First-principles data

| Compound | Space group | Case | Functional | Electron effective mass [m_0] |
|---|---|---|---|---|
| ordered CuIn0.5Ga0.5O2 | P-6m2 | 2:2 superlattice | GGA-PBE | 0.46 |